{"compound": "cubic lanthanum iron oxide", "space_group": "Pm-3m, #221", "method": "r2SCAN meta-GGA", "calculated density [g/cc]": 6.834, "mean nearest-neighbour (NN) spacing [angstrom]": 2.108, "a-axis length [angstrom]": 3.893, "smallest separation between any iron atom and another atom [angstrom]": 1.946, "measured": "LaFeO3 (orthorhombic perovskite, Pbnm, Pnma): density = 6.705 g/cm³ (powder, XRD Rietveld refinement)"}